{"compound": "hydroxylated (1-102) surface of α-Al2O3 with OH coverages of 4.1 nm⁻² (terminal) and 4.1 nm⁻² (bridging)", "system": "Cl atom (in ClH2Si; bonded to Si) of reacted SiH2Cl2 (split into ClH2Si (on O) and Cl (on Al)), surface concentration Γ = 0.82 nm⁻²", "method": "PBEsol ΔSCF on r²SCAN+rVV10 geometries", "remark": "not checked against measurements; other products may be lower", "core-level Cl 2p3/2 binding-energy shift (relative to Cl bonded to Si in gaseous SiH2Cl2) [eV]": -0.58}
{"compound": "aminated monoclinic HfO2(001) (bridging NH2: 3.8 nm⁻², bridging OH: 3.8 nm⁻²)", "system": "Cl atom (bonded to Mo, and to Hf of the surface; accepting an H bond from N) of intact adsorbed MoO2Cl2, surface concentration Γ = 0.95 nm⁻²", "method": "r²SCAN ΔSCF on r²SCAN+rVV10 geometries", "remark": "not checked against measurements; the surface is metastable, as it has a lower form", "core-level Cl 2p3/2 binding-energy shift (relative to Cl bonded to Mo in gaseous MoO2Cl2) [eV]": -3.76, "initial-state part of the Cl 2p3/2 shift (relative to Cl bonded to Mo in gaseous MoO2Cl2) [eV]": -2.48, "final-state (screening) part of the Cl 2p3/2 shift (relative to Cl bonded to Mo in gaseous MoO2Cl2) [eV]": -1.28}
{"compound": "a-SiO2 with F coverage of 4.1 nm⁻²", "system": "Cl atom (bonded to Zr; one of 4 alike) of intact adsorbed ZrCl4, surface concentration Γ = 0.69 nm⁻²", "method": "HSE06 ΔSCF on r²SCAN+rVV10 geometries", "remark": "not checked against measurements; one small patch, and a learned potential made the glass; the surface is metastable, as it has a lower form", "core-level Cl 2p3/2 binding-energy shift (relative to Cl bonded to Zr in gaseous ZrCl4) [eV]": -0.78}
{"compound": "adsorbate-free β-Ga2O3(010)", "system": "Cl atom (bonded to 2 Ga of the surface) of the adsorbed product of the step TiCl4 → TiCl3* + Cl*, surface concentration Γ = 0.73 nm⁻²", "method": "r²SCAN ΔSCF on r²SCAN+rVV10 geometries", "remark": "not checked against measurements; the surface is metastable, as it has a lower form; the product may have lower forms", "core-level Cl 2p3/2 binding-energy shift (relative to Cl bonded to Ti in gaseous TiCl4) [eV]": -0.66, "initial-state part of the Cl 2p3/2 shift (relative to Cl bonded to Ti in gaseous TiCl4) [eV]": 0.43, "final-state (screening) part of the Cl 2p3/2 shift (relative to Cl bonded to Ti in gaseous TiCl4) [eV]": -1.09}